Calculated properties

r²SCAN predicts that Sc3Pt4Al in P4/mmm has a calculated band gap with spin-orbit coupling of 0.00 eV. r²SCAN gives Ti4SbN2S in P-6m2 a calculated band gap with spin-orbit coupling of 0.00 eV. r²SCAN predicts that PtCu6Zn2 in C2/m has a calculated band gap with spin-orbit coupling of 0.00 eV. r²SCAN gives ZrTaAs in I4/mmm a calculated band gap with spin-orbit coupling of 0.00 eV.